First-principles data

Within r2SCAN with HSE06 band edges, Nb3Au2 on In2AsP(110) (remark: this method failed its lab check) is found to have a Schottky barrier to the conduction band of 0.03 eV and a Schottky barrier to the valence band of 0.72 eV.